First-principles data

At the r²SCAN+rVV10 level, tetragonal Mn4CN (I-4m2, #119) shows a total magnetic moment per atom of 0.03 Bohr magnetons per atom.
At the DFT (r2SCAN) level, rhombohedral Sc6Ni12Cu6Ga14Ge (R3, #146) shows a total magnetic moment per atom of 0.00 Bohr magnetons per atom.